Calculated properties

Calculations on monoclinic PuHf2O6 (space group P2_1/c) with DFT (r2SCAN) (remark: the magnetic order is undecided) yield a magnetic moment per atom of 0.44 μ_B/atom.